Computed values

[r²SCAN+rVV10] α-cristobalite SiO2(101) with 4.9 single silanols per nm², band of the symmetric C-H stretch of CH3 bonded to C (3 modes per cell) at the reacting site after the step O-H* + Hf(OEt)4 → O-Hf(OEt)3* + EtOH, 1.6 nm² cell (remark: the product may have lower forms): average length of the stretching bonds = 1.094 Å, axial component of the bond's Cartesian interatomic force constant = 29.7 eV/Å²
[r²SCAN+rVV10] β-Si3N4(0001) with 6.0 NH2 and 6.0 NH per nm², band of the N-C stretch of CH2 bonded to C and N (mixed with the C-C stretch of CH3 bonded to C; rock of CH3 bonded to C; the lower in wavenumber of 2 such; one mode per cell) at the reacting site after the step N-H* + Hf(NEtMe)4 → N-Hf(NEtMe)3* + HNEtMe, 1.5 nm² cell (remark: the product may have lower forms): average length of the stretching bonds = 1.452 Å, axial component of the bond's Cartesian interatomic force constant = 18.6 eV/Å², share of the assigned vibration in the band = 24 %
[rev-vdW-DF2] a-InGaZnO4 terminated by OH at an areal density of 6.9 nm⁻², band of the O-H stretch of OH bonded to Ga (one mode per cell) at the reacting site before the step O-H* + O-ZnEt* → (O)2Zn* + C2H6 (earlier: ZnEt2 binds at O-H and loses Et as C2H6), cell area 1.2 nm² (remark: one small patch, and a learned potential made the glass): average length of the stretching bonds = 0.973 Å